First-principles data

[PET-OMAD-S (machine-learned potential)] HfZr₄N (space group P1̄): shear modulus (VRH average) = 51.80 GPa, isotropic Young's modulus in the Voigt–Reuss–Hill (VRH) scheme = 134.7 GPa, ν_VRH = 0.300, longitudinal sound speed in the polycrystalline material = 4.742 km s⁻¹, polycrystalline shear wave velocity = 2.536 km s⁻¹, elastic Debye temperature θ_D = 315.2 K
[r²SCAN+D3(BJ)] Se3S5 (space group P1): shear modulus (VRH average) = 8.88 GPa, isotropic Young's modulus in the Voigt–Reuss–Hill (VRH) scheme = 22.11 GPa, largest normal-mode wavenumber at the simulation cell's Brillouin-zone center = 542.7 cm⁻¹, mixing energy relative to Se and S in the C2/c structure = 26.97 meV atom⁻¹, ν_VRH = 0.245
[MEAM (force field)] Fe₄Pt₅ (space group I4/mmm): shear modulus (VRH average) = 66.25 GPa, isotropic Young's modulus in the Voigt–Reuss–Hill (VRH) scheme = 181.5 GPa, elastic stiffness c11 = 337.3 GPa, elastic stiffness c12 = 145.5 GPa, elastic stiffness c13 = 207.3 GPa, elastic stiffness c33 = 292.2 GPa
[DFT-PBEsol] ScPdP (space group Pnma): shear modulus (VRH average) = 81.57 GPa, isotropic Young's modulus in the Voigt–Reuss–Hill (VRH) scheme = 208.1 GPa, ν_VRH = 0.276, longitudinal sound speed in the polycrystalline material = 6.321 km s⁻¹, polycrystalline shear wave velocity = 3.518 km s⁻¹, elastic Debye temperature θ_D = 469.7 K
[PET-OMat-S (machine-learned potential)] Y2Ag2ZrTiS8 (space group C2/m): shear modulus (VRH average) = 22.17 GPa, isotropic Young's modulus in the Voigt–Reuss–Hill (VRH) scheme = 59.42 GPa, largest normal-mode wavenumber at the simulation cell's Brillouin-zone center = 330.6 cm⁻¹, mixing energy relative to YAgZrS₄ and YAgTiS₄ in the Imma structure = 3.296 meV atom⁻¹, ν_VRH = 0.340, longitudinal sound speed in the polycrystalline material = 4.750 km s⁻¹
[WC] Na₃TeF (space group Pm3̄m): shear modulus (VRH average) = 21.36 GPa, isotropic Young's modulus in the Voigt–Reuss–Hill (VRH) scheme = 51.87 GPa, elastic stiffness c11 = 59.69 GPa, elastic stiffness c12 = 15.56 GPa, elastic stiffness c44 = 20.90 GPa, ν_VRH = 0.214
[PET-OMAD-S (machine-learned potential)] Pb₂CN₂Br₂ (space group C2/m): shear modulus (VRH average) = 13.54 GPa, isotropic Young's modulus in the Voigt–Reuss–Hill (VRH) scheme = 35.76 GPa, largest normal-mode wavenumber at the simulation cell's Brillouin-zone center = 1924 cm⁻¹, ν_VRH = 0.321, longitudinal sound speed in the polycrystalline material = 2.826 km s⁻¹, polycrystalline shear wave velocity = 1.452 km s⁻¹
[DFT-HSE06] YAlO3 (space group Pnma): shear modulus (VRH average) = 125.3 GPa, isotropic Young's modulus in the Voigt–Reuss–Hill (VRH) scheme = 313.6 GPa, ν_VRH = 0.251, longitudinal sound speed in the polycrystalline material = 8.376 km s⁻¹, polycrystalline shear wave velocity = 4.830 km s⁻¹, elastic Debye temperature θ_D = 737.9 K [experimental value: longitudinal speed of sound = 8.12 km/s (perovskite structure, polycrystal), transverse speed of sound = 4.57 km/s (perovskite structure, polycrystal)]
[rigid-ion Morse (force field)] scandium oxyorthosilicate (Sc₂SiO₅) (space group I4₁/amd): shear modulus (VRH average) = 102.6 GPa, isotropic Young's modulus in the Voigt–Reuss–Hill (VRH) scheme = 260.4 GPa, elastic stiffness c11 = 353.9 GPa, elastic stiffness c12 = 124.5 GPa, elastic stiffness c13 = 125.3 GPa, elastic stiffness c33 = 254.8 GPa
[DFT-PBEsol] magnesium tantalate (MgTa₂O₆) (space group C2/m): shear modulus (VRH average) = 47.39 GPa, isotropic Young's modulus in the Voigt–Reuss–Hill (VRH) scheme = 125.4 GPa, largest normal-mode wavenumber at the simulation cell's Brillouin-zone center = 853.1 cm⁻¹, ν_VRH = 0.323, longitudinal sound speed in the polycrystalline material = 5.019 km s⁻¹, polycrystalline shear wave velocity = 2.564 km s⁻¹
[MACE-MPA-0 (machine-learned potential)] YNi₂Ga (space group R3̄m): shear modulus (VRH average) = 41.64 GPa, isotropic Young's modulus in the Voigt–Reuss–Hill (VRH) scheme = 109.0 GPa, elastic stiffness c11 = 179.1 GPa, elastic stiffness c12 = 76.94 GPa, elastic stiffness c13 = 63.24 GPa, elastic stiffness c33 = 115.5 GPa
[PET-OMat-S (machine-learned potential)] Rh₂Co (space group P3̄m1): shear modulus (VRH average) = 123.2 GPa, isotropic Young's modulus in the Voigt–Reuss–Hill (VRH) scheme = 311.8 GPa, elastic stiffness c11 = 419.2 GPa, elastic stiffness c12 = 139.7 GPa, elastic stiffness c13 = 113.8 GPa, elastic stiffness c33 = 422.9 GPa